First-principles data

Formula; System; Theory; Remark; Result
RhCp(CO) adsorbed on Rh(111); -; optB88-vdW//rev-vdW-DF2; the same calculation in rev-vdW-DF2 missed its lab check; energy of formation from Rh(s), CH₄(g), H₂O(g) and H₂(g) 5.70 eV
clean Mo(110) single-crystal surface; ordered monolayer of the sulfonic acid C12H26O3S (R-SO3H → RSO3* + ½ H2, R = dodecyl), 3.58 × 10¹⁴ molecules/cm², 1 per cell; rev-vdW-DF2; not checked against measurements; "per-molecule reaction energy ΔEr (from the uncoated surface and gaseous reactant, ΔEr < 0 favorable) -3.38 eV; grafting energy per unit area from the vapour onto the ungrafted surface (negative = favourable) -12.1 eV/nm²; work function of the bare surface 4.86 eV"
gas-phase dissociation RuCp(CO)2⁺ → Ru(CO)2⁺ + Cp; -; ωB97M-V//ωB97X-D3(BJ); not checked against measurements; D(0 K) 4.59 eV
low-density a-InGaZnO₄ model with ρ = 5.53 g·cm⁻³; "Zn atom (neighbours O at 1.87 and 1.98 Å; nearest metal Ga at 2.96 Å; 1.67 Å from the defect) with the most spin in its sphere at an O vacancy (charge +1; the missing O was bonded to 2 In, 1 Ga and 1 Zn; nearest metals Zn at 1.7 Å, Ga at 1.9 Å, In at 2.3 Å, In at 2.7 Å and Zn at 3.8 Å)"; LAK on r2SCAN geometries; "a learned potential made the glass; this form is never the stable one in HSE06"; "spin-up minus spin-down s-electron count in the atomic PAW sphere 0.101 electrons; p component of the local spin magnetization in the PAW sphere 0.075 electrons; on-site d spin population (PAW sphere) -0.010 electrons"
isolated neutral Cl–Fe atom pair; lowest-energy state found, with respect to the isolated atoms; scalar-relativistic PBE0; not checked against measurements; "potential energy of interaction with the atoms 0.5 Å apart 861.2 eV; potential energy of interaction with the atoms 0.6 Å apart 499.2 eV; potential energy of interaction with the atoms 0.7 Å apart 283.5 eV; potential energy of interaction with the atoms 0.8 Å apart 160.6 eV; potential energy of interaction with the atoms 0.9 Å apart 95.82 eV; potential energy of interaction with the atoms 1 Å apart 60.42 eV"
dissociative electron capture by gaseous IrF₂ to give IrF⁻ and atomic fluorine; -; r2SCAN-D4//ωB97X-D3(BJ); not checked against measurements; thermochemical threshold at 0 K 2.99 eV
rutile-phase TiO₂; C2 phase, epitaxially strained in the (100) plane to match MoO₂, axes of the ideal rutile parent cell; PBEsol; "the same calculation in r2SCAN+rVV10 missed its lab check; r2SCAN+rVV10 missed a lab check of how strain shifts anatase's soft mode; undoped rutile TiO2 comes out much too soft"; "polar soft-mode frequency ωSM along a 132 cm^-1; soft phonon frequency for polarization along b 129 cm^-1; c-axis soft-mode frequency 174 cm^-1; soft-mode fraction of the ionic dielectric constant along a 0.13; fractional soft-mode contribution to ε_ion along b 0.23; relative contribution of the soft mode to the lattice dielectric constant along c 0.94"
amorphous mixed oxide of indium, gallium and zinc in the atomic proportions 2:1:1; O atom (bonded to 3 In and 1 Ga at 1.91 to 2.36 Å), defect-free, melt-quenched sample 3; LAK on r2SCAN geometries; "such values missed their lab check; a learned potential made the glass"; oxygen-17 quadrupolar coupling C_Q 3.08 MHz